Formula	Symmetry	System	Functional	Remark	Result
copper selenide (CuSe)	P4/nmm, #129	uniaxially strained by -2.25% along [100]	DFT-LDA	-	average DOS within approximately ±0.2 eV of the Fermi level 0.659 states/eV per atom; Fermi-surface average of vF 4.831 10⁵ m/s
cubic CsPbCl3	-	-0.8% (001) biaxial strain	SevenNet-0 (machine-learned potential)	without LO-TO splitting	highest Γ-point phonon frequency 118 cm⁻¹
Cd3SeTe2	P3m1, #156	-	DFT (PBEsol)	-	theoretical bandgap energy 0.2 eV
GaAl2Sb3	P3m1	at 2 GPa	HSE06@PBE	-	theoretical direct band gap 1.302 eV
ordered W0.5Mo0.5	Cmmm, #65	-2.4% (001) biaxial strain	LAK	-	mean atomic volume 16 Å3/atom
lead zirconium oxide (PbZrO3)	Amm2, #38	uniaxially strained by +2% along [010], zero transverse strain	r2SCAN meta-GGA	-	hole conductivity effective mass (directional harmonic mean) 0.624 m0; ΔE vs. the undeformed cell 4.078 meV per atom; uniaxial stress (tension positive) 4.757 GPa
MnSi2	Fm-3m	-	DFT (PBE)	-	minimum optical phonon frequency ω_min at the Γ point (imaginary modes negative) 283.7 cm⁻¹
ordered Sn2.25Ge0.75O4	C222, #21	-	DFT (PBEsol)	-	E_form -1.5 eV per atom